With DFT (PBEsol), we obtain for w-AlN:Er with Er at 33.3% of cation sites (stress-free, one quasi-random Al32Er16N48 cell) (remark: the same calculation in r2SCAN+rVV10 missed its lab check) an optical dielectric constant normal to the c-axis of 5.60 and an ε_∞ parallel to c of 5.76. Calculations on wz-AlN:Zn,Hf with 8.33% Zn and 8.33% Hf as percentages of all cation sites ((0001) film at -2% biaxial strain, one quasi-random Al40Zn4Hf4N48 cell) with DFT (LDA) (remark: the same calculation in r2SCAN+rVV10 missed its lab check) yield an optical dielectric constant normal to the c-axis of 4.92 and an ε_∞ parallel to c of 5.28. With DFT (r2SCAN), we obtain for wz-AlN:Ca,Ge with 12.5% Ca and 12.5% Ge as percentages of all cation sites (stress-free, one quasi-random Al36Ca6Ge6N48 cell) (remark: the same calculation in r2SCAN+rVV10 missed its lab check) an optical dielectric constant normal to the c-axis of 4.56 and an ε_∞ parallel to c of 4.69. Calculations on wz-AlN:Be,Si with 16.7% Be and 16.7% Si as percentages of all cation sites (stress-free, one quasi-random Al32Be8Si8N48 cell) with DFT (PBEsol) (remark: the same calculation in r2SCAN+rVV10 missed its lab check) yield an optical dielectric constant normal to the c-axis of 4.63 and an ε_∞ parallel to c of 4.86. Calculations on wz-AlN:Li,Ti with 8.33% Li and 16.7% Ti as percentages of all cation sites (stress-free, one quasi-random Al36Ti8Li4N48 cell) with hybrid DFT (HSE06) (remark: the same calculation in r2SCAN+rVV10 missed its lab check) yield an optical dielectric constant normal to the c-axis of 4.73 and an ε_∞ parallel to c of 4.97. Calculations on w-Al₀.₇₅Sc₀.₂₅N:Y with Y at 16.7% of cation sites ((0001) film at 0% biaxial strain, one quasi-random Al28Sc12Y8N48 cell) with DFT (LDA) (remark: the same calculation in r2SCAN+rVV10 missed its lab check) yield an optical dielectric constant normal to the c-axis of 5.69 and an ε_∞ parallel to c of 5.92. With r2SCAN+rVV10, we obtain for wz-ZnO:Na,Sc with 4.17% Na and 4.17% Sc as percentages of all cation sites (stress-free, one quasi-random Zn44Na2Sc2O48 cell) (remark: this method missed its lab check) an optical dielectric constant normal to the c-axis of 4.21 and an ε_∞ parallel to c of 4.27. With DFT (PBEsol), we obtain for wurtzite GaN with As on 8.33% of the anion sites (stress-free, Ga48N44As4 cell) (remark: the same calculation in r2SCAN+rVV10 missed its lab check) an optical dielectric constant normal to the c-axis of 6.62 and an ε_∞ parallel to c of 7.04.